The reaction O-[C3H9Si]* + HfCp(OMe)3 → O-Hf(C5H5)(OMe)2* + [C3H9Si]OMe (HfCp(OMe)3 = (cyclopentadienyl)trimethoxohafnium) at a full inhibitor layer of (dimethylamino)trimethylsilane (bound by SiMe3(NMe2) + H* → SiC3H9* + C2H7N; 2.8 per nm²) on amorphous SiO₂ with 4.1 OH/nm² (1.45 nm² cell) was studied in r²SCAN+rVV10 (remark: not checked against measurements; one patch of a glass that a learned potential made; the slab has a lower form), where its E_TS relative to the separated reactants equals 0.75 eV, its activation barrier from the adsorbed state equals 1.49 eV, its energy of the adsorbed products relative to the separated reactants equals -0.31 eV and its reaction energy between isolated reactants and isolated products equals -0.04 eV.
Within r²SCAN+rVV10//rev-vdW-DF2, NC(O)O adsorbed on Cu(111) (remark: the same calculation in rev-vdW-DF2 missed its lab check) is found to have a formation energy referenced to gas-phase NH₃, CH₄, H₂O and H₂ of 3.84 eV.
Within one-shot HSE06 on r²SCAN+rVV10 orbitals and geometries, an unsupported 5-cation-layer HfO₂ (101) slab cleaved from the tetragonal P42/nmc phase (indexed on a 3.6 × 3.6 × 5.2 Å cell, 2×1 cell, bare) (remark: this method missed its lab check; the k-mesh can miss a band edge) is found to have an ionisation energy from the bulk band edge (mean of both faces) of 8.39 eV.
gaseous TeH(NCO) (name: hydrido(isocyanato)tellurium) was studied in ωB97M-V//ωB97X-D3(BJ), where its Te 5p character of the orbital vacated on vertical ionization equals 81 %, its N 2p character of the orbital vacated on vertical ionization equals 10 %, its O 2p character of the orbital vacated on vertical ionization equals 6 % and its rms radius of the orbital vacated by ionization without geometry relaxation equals 1.9 Å.
Within BEEF-vdW on rescaled rev-vdW-DF2 geometries, Mg-doped Ru(101̄0) (one substitutional Mg in the topmost layer) (remark: the same calculation in rev-vdW-DF2 missed its lab check on pure metals) is found to have a substitution energy of Mg for Ru relative to bulk Mg and bulk Ru of -1.05 eV and a segregation energy relative to the equivalent site 4.6 Å below the surface (negative if this site is favored) of -1.62 eV.
Within ωB97M-V//r²SCAN+rVV10, the reaction Mg* + TMEDA(g) → Mg(TMEDA)* (TMEDA = tetramethylethylenediamine) at a top Mg atom (originally bonded to 5 F) on MgF2(110) (1.58 nm² cell) (remark: not checked against measurements) is found to have a ΔE_rxn for the ligand-uptake step of -2.27 eV.
Within optB88-vdW//rev-vdW-DF2, the bond-breaking step that turns adsorbed CH₃N(CH)CH₂CH₂N(CH₃)CH₃ into adsorbed CH₃N(CH)CH₂CH₂N(CH₂)CH₃ plus hydrogen adatom on Al/Co-terminated CoAl(110) (remark: the same calculation in rev-vdW-DF2 missed its lab check) is found to have an E_a from the adsorbed reactant of 1.06 eV.
the reaction AlF* → Al* + F* on Al/Ni-terminated NiAl(110) was studied in rev-vdW-DF2 (remark: this method puts whole depositions too far uphill), where its reaction energy for separately adsorbed reactants and products equals 1.30 eV.
Within rev-vdW-DF2, the reaction Mo((CH3)3CN)(NH2)* → Mo((CH3)3CN)* + NH2* on Mo/N-terminated β-Mo2N(001) is found to have a length of the breaking Mo-N bond in the transition state of 2.99 Å, a transition-state imaginary-mode wavenumber with immobile slab atoms, sign dropped of 162 1/cm, a q_ads(TS), net Bader charge of -0.80 e and a ΔZPE‡ (forward) of -0.03 eV.
The reaction Hf-O + HCl → Hf-Cl + H-O of one molecule with one Hf-O bond in HfSiO₄ (amorphous) (at one 2.16 Å bond picked as typical, with the attacked Hf bonded to 7 O, and the leaving O to 1 Si and 2 Hf at angles of 91° and 137° to the bond) was studied in r²SCAN+rVV10 (remark: a learned potential made the glass; the attacked bond doesn't fully break), where its theoretical HOMO–LUMO gap of the transition-state cell at Γ equals 4.80 eV and its theoretical zone-centre energy gap of the cell at the product geometry equals 4.80 eV.
The reaction Ca-O + H2O → Ca-OH + H-O of one molecule with one Ca-O bond in amorphous CaMgSi2O6 (at one 2.45 Å bond picked for a low transition state and for a low product, with the attacked Ca bonded to 5 O, and the leaving O to 1 Si, 1 Mg and 1 Ca at angles of 98° and 137° to the bond) was studied in transition-state theory on r²SCAN+rVV10 (remark: not checked against measurements; a learned potential made the glass; other bonds change too; the search is unsure in glasses with a metal; rough, as the saddle's unstable mode wasn't resolved; no tunnelling or back reaction), where its log10 of the first-order rate constant in s⁻¹ at 400 °C for a molecule adjacent to the bond equals 11.0, its log₁₀ of the pseudo-first-order rate constant per bond in s⁻¹, in equilibrium with gas at 1 bar and 400 °C equals 8.0, its log10 of the first-order rate constant in s⁻¹ at 900 °C for a molecule adjacent to the bond equals 11.8 and its log₁₀ of the pseudo-first-order rate constant per bond in s⁻¹, in equilibrium with gas at 1 bar and 900 °C equals 6.4.
Within r²SCAN, Oᵢ in Al₃Sc [Pm3̄m, No. 221] (remark: not checked against measurements) is found to have a relative formation energy of O (most stable site = 0) under extreme Al-rich conditions, at which a native defect forms at no energy cost of 0.21 eV, a relative formation energy of O (most stable site = 0) under extreme Sc-rich conditions, at which a native defect forms at no energy cost of 0.00 eV and a ΔE_f relative to the most stable O site (midpoint chemical potentials) of 0.00 eV.
Within rev-vdW-DF2, the decomposition of adsorbed CO₂ to adsorbed CO and adsorbed O on the nitrogen-terminated (101̄1) face of ε-TaN (remark: not checked against measurements) is found to have a reaction energy for separately adsorbed reactants and products of -0.91 eV.
[WO₂(H₃SiO₄)₂(H₂O)₂](aq) (distorted octahedral, singlet, ligand bound by 2 O, protonated at O ×6; ligand, in any protonation state: silicate) was studied in ωB97M-V/SMD//B3LYP-D4 with no outer waters, where its WBI(W–O_ligand) equals 0.70, its WBI for the terminal W–oxo bond equals 1.67 and its W–O(water) Wiberg bond order equals 0.21.
Within B2GP-PLYP-D3(BJ)//ωB97X-D3(BJ), ICl⁻ formation by electron attachment to gas-phase ICl₂ with loss of a neutral chlorine atom (remark: not checked against measurements) is found to have a thermochemical reaction threshold ΔE(0 K) of -1.65 eV.
Within transition-state theory with Eckart tunneling on ωB97M-V//ωB97X-D3(BJ), the gas-phase ligand-exchange reaction SiH(CH₃)₃ + BH₃ → SiH₂(CH₃)₂ + BH₂CH₃ (remark: not checked against measurements) is found to have a log10 k_HPL at 100 °C (k in cm³/molecule/s) of -20.5, a log10 k_HPL at 200 °C (k in cm³/molecule/s) of -19.1, a log10 k_HPL at 300 °C (k in cm³/molecule/s) of -18.1 and a log10 k_HPL at 400 °C (k in cm³/molecule/s) of -17.4.
Within ωB97M-V//ωB97X-D3(BJ), the gas-phase dissociative ionization e⁻ + SiH3(vinyl) → SiH2(vinyl)⁺ + H + 2 e⁻ (remark: not checked against measurements) is found to have a thermochemical reaction threshold ΔE(0 K) of 10.88 eV.
the C11b MoSi2(110) / C11b WSi2(110) junction (listed from the bottom up, strained by up to 0.2%, close-packed rows parallel) was studied in r²SCAN + Landauer transport (remark: this method missed its lab check on sharp joins of pure metals; an idealized interface; sensitive to the cell, as the crystal has few channels), where its area-normalized resistance equals 1.59 fΩ m², its mean probability of reflection for electrons arriving from the underlying MoSi₂ equals 10.1 %, its mean backscattering probability for electrons from the upper WSi₂ equals 22.5 % and its areal Landauer conductance equals 0.1023 ×10¹⁵ S/m².
the gas-phase dissociative electron attachment e⁻ + GeCl(NMe2) → GeCl⁻ + NMe2 was studied in r²SCAN-D4//ωB97X-D3(BJ) (remark: not checked against measurements), where its thermochemical reaction threshold ΔE(0 K) equals 1.78 eV.
a (001)-oriented SrRuO₃/P4mm-BaTiO₃/SrRuO₃ heterostructure with RuO₂-terminated electrodes under short-circuit boundary conditions (17 cation planes thick, ending in BaO, at -3% biaxial strain, cubic perovskite SrRuO3 strained to fit the film, abrupt single-domain model) was studied in r²SCAN+rVV10 (remark: this method missed its lab check; sensitive to the k-mesh; sensitive to spin; carriers spilled into the film in r2SCAN+rVV10, so barriers and fields reflect a pinned band edge, not the interface; includes any change in the interface's bonding), where its electron barrier with polarization pointing away from the electrode minus that with it pointing toward the electrode equals 1.44 eV, its change in electron Schottky barrier height on polarization reversal, scaled to a thick film (P away from minus toward the electrode) equals 1.84 eV and its effective screening length of the metal–ferroelectric interface equals 0.156 Å.
Within r²SCAN+rVV10, the reaction C5H7O2* + NH3 → Hacac + NH2* at a full inhibitor layer of acetylacetone (enol) (bound by Hacac → C5H7O2* + ½ H2; 2.7 per nm²) on bare W(110) (1.48 nm² cell) (remark: this method missed its lab check on layers' densities and losses) is found to have an activation barrier from the adsorbed state of 0.93 eV, an E_TS relative to the separated reactants of 0.49 eV, an energy of the adsorbed products relative to the separated reactants of 0.15 eV, a reaction energy between isolated reactants and isolated products of 1.98 eV and a gaseous product desorption energy of 1.83 eV.
Within B3LYP-D4/C-PCM, the intermediate in the aqueous cleavage of the Si-Si bond of SiH3-SiH3 (a cluster model of silicon) by HF2⁻ with NH4⁺ (3 further explicit waters, etchant at 1 mol/L, its parts already together, associative path; at this point: adduct) is found to have an internuclear distance of the scissile Si–Si bond to the leaving group of 2.442 Å, a new-bond length d(Si–F) of 1.918 Å and a bond angle between the newly attached and departing groups of 178 °.
Within r²SCAN+rVV10, a single Cu adatom on bare RuAl(110) (remark: this method missed its lab check on barriers; the program warned about an electronic state; the slab's magnetism may be an artefact) is found to have a hopping barrier along the easiest diffusion direction of 0.373 eV.
Within r²SCAN+rVV10, the 180° domain wall on (10-10) in wurtzite Al0.741Mg0.130Ti0.130N (the zigzag inversion boundary IDB*, one random arrangement of 216 sites) (remark: not checked against measurements) is found to have a γ_DW of 191 mJ/m² and an average domain wall migration barrier per unit area for a one-step advance of a flat wall of 368 mJ/m².